First-principles data

Compound; System; Theory; Al–F bond length [Å]; r(Al-OH) [Å]; Shortest Al–OH2 bond length [Å]; Greatest aluminum–oxygen bond length to an aqua ligand [Å]
aqueous [AlF2(OH)(H2O)3] complex; octahedral, singlet; B3LYP-D4/C-PCM with no outer waters; 1.767; 1.802; 2.016; 2.050